- SrCu4P2 (R-3m, #166): r2SCAN average DOS within approximately ±0.2 eV of the Fermi level 0.205 states/eV per atom
- PdCu4Sb (F-43m), at 8 GPa: r2SCAN average DOS within approximately ±0.2 eV of the Fermi level 0.368 states/eV per atom
- zirconium nickel tin (P63mc, #186): r2SCAN average DOS within approximately ±0.2 eV of the Fermi level 0.217 states/eV per atom
- Hg2Al (P21/m, #11), at the lattice parameters of Ag2Al: PBEsol average DOS within approximately ±0.2 eV of the Fermi level 0.334 states/eV per atom